First-principles data

With PBE, we obtain for ScPt2In (space group Fm-3m) a shear modulus of 26 GPa and a Young's modulus of 74 GPa.
With PBE, we obtain for Mn2Os (space group Fd-3m) a shear modulus of 144 GPa and a Young's modulus of 374 GPa.
With r2SCAN, we obtain for YMgSi (space group P-62m, hexagonal) a shear modulus of 53 GPa and a Young's modulus of 128 GPa.
Calculations on Ag2RhSnSe4 (space group P2/m) with r2SCAN yield a shear modulus of 23 GPa and a Young's modulus of 63 GPa.